* TiB2 (P6/mmm), Al_B, rich conditions defined by equilibrium with the elemental solids or by vacancy formation energies falling to zero, other intermetallic or compound phases disregarded: PBEsol on r2SCAN geometries (remark: not checked against measurements; may not be converged with the cell's size) Al impurity formation energy in the Ti-rich limit, referenced to bulk Al 3.04 eV, Al impurity formation energy in the B-rich limit, referenced to bulk Al 4.74 eV
* gas-phase reaction MoF6 + HI → MoF5I + HF: transition-state theory with Eckart tunneling on PBE0-D3(BJ)//ωB97X-D3(BJ) (remark: the same calculation in ωB97M-V missed its lab check on rates) decadic logarithm of the reaction rate constant in cm³ per molecule per second at 100 °C in the high-pressure limit -26.2, decadic logarithm of the reaction rate constant in cm³ per molecule per second at 200 °C in the high-pressure limit -23.4, decadic logarithm of the reaction rate constant in cm³ per molecule per second at 300 °C in the high-pressure limit -21.5, decadic logarithm of the reaction rate constant in cm³ per molecule per second at 400 °C in the high-pressure limit -20.1
* α-Al2O3 (R-3c), V_O, charge +1, spin 1/2, about C2 symmetry, nucleus: Al with 5 O at 1.84 to 1.95 Å, with the most spin, mean of 2 alike: HSE e²qQ/h of ²⁷Al 7.29 MHz, quadrupolar asymmetry parameter η_Q 0.30, spin-up minus spin-down electron count in the atom's Voronoi cell 0.218 electrons, site-projected net spin of s character (PAW sphere) 0.016 electrons, l = 1 component of the spin population in the atom's PAW sphere 0.028 electrons, d-projected spin magnetization within the atom's PAW sphere 0.010 electrons
* amorphous In-Ga oxide (In:Ga = 3:1), In atom (with a share of the trapped electrons; neighbours O at 2.10, 2.13, 2.21 and 2.21 Å; nearest metal In at 3.11 Å; 4.67 Å from the defect) at interstitial H (charge -1; as a hydroxyl; nearest metals In at 2.5 Å, In at 2.5 Å, In at 2.8 Å, In at 3.0 Å and In at 3.1 Å): HSE06 ΔSCF on r2SCAN geometries (remark: not checked against measurements; a learned potential made the glass; it may ionize in a larger cell; metals trap two of the electrons, and in HSE06 such forms are almost never as stable as charge +1; includes a lasting rearrangement of the glass; without the cell's charged background, about 0.2 eV higher per unit of positive charge) ΔE_B(In 3d) with respect to the pristine-film In average -0.19 eV
* Si0.5Ge0.5(100)(2×1) with two H per dimer (one on each atom), etch step (*Ge)(*GeH)(*Si)SiH + H(g) → (*GeH)(*Si)SiH2 + *Ge• (H• breaking the Si-Ge back bond, from the Si side), at a site with one Si that starts bonded to H at 1.49, Si at 2.36, Ge at 2.40 and Ge at 2.45 Å, whose 2.40 Å bond breaks, 1.22 nm² cell: r2SCAN+rVV10 (remark: its k-points omit Γ, so the gap may be too wide; one random arrangement of the alloy) highest occupied level of the slab relative to the vacuum level before reaction -5.06 eV, lowest unoccupied orbital energy of the initial slab on the absolute vacuum scale -3.38 eV
* gaseous HfPhCl3, name: trichloro(phenyl)hafnium: binary-encounter-Bethe (BEB) theory on Hartree-Fock orbitals with an ωB97M-V threshold (remark: not checked against measurements; Hartree-Fock's electronic state may differ from DFT's) total cross section for ionization by electron impact at 10 eV 0.196 Å², total cross section for ionization by electron impact at 12 eV 0.907 Å², total cross section for ionization by electron impact at 15 eV 3.18 Å², total cross section for ionization by electron impact at 20 eV 8.85 Å², total cross section for ionization by electron impact at 30 eV 16.7 Å², total cross section for ionization by electron impact at 50 eV 23.1 Å²
* 4H-SiC (P63mc), Ge_i, at the lowest point of the migration energy curve: GGA-PBEsol (remark: a rival form or path lies close; not checked against measurements) relaxation volume of the defect with charge +2, electron chemical potential at the VBM 14.7 Å^3, V_rel (q = +2, E_F = CBM) 15.1 Å^3
* P42/nmc-phase HfO2 whose cation sites are 18.8% Ga and whose O sites are 4.69% vacant, the vacancies compensating the dopant, zero stress, one Hf26Ga6O61 special quasirandom structure (SQS): r2SCAN+rVV10 (remark: this method missed its lab check; the tetragonal cell is distorted, and is tetragonal only on average) tr(ε^S)/3 (static, relative) 22.7, minimum principal value of the static relative permittivity tensor at fixed strain 18.2, intermediate principal value of the clamped static dielectric tensor 23.5, maximum principal static dielectric constant, strain-clamped 26.5